1. MgMnTiO4 (space group Imma): r²SCAN+U formation energy -2.89 eV/atom
2. Sr2FeO4 (space group Cmce): r²SCAN+U formation energy -2.52 eV/atom
3. NaLi2F3 (space group Cmc21): HSE06 formation energy -2.96 eV/atom
4. AgTe (space group Cmcm): PBE formation energy 0.02 eV/atom